| Formula | System | Functional | Remark | Standard Gibbs energy change at 25 °C [kJ/mol] |
|---|---|---|---|---|
| aqueous conversion of [WO(H2PO4)2(OH)2(H2O)] (distorted octahedral, singlet, ligand bound by 2 phosphoryl O, protonated at phosphoryl O ×4) to [WO2(H2PO4)(H3PO4)(OH)(H2O)] (octahedral, singlet, ligand bound by 2 phosphoryl O, protonated at phosphoryl O ×5) | balanced by liquid water; ligand, in any protonation state: phosphate | ωB97M-V/SMD//B3LYP-D4 with no outer waters | not checked against measurements | -4.1 |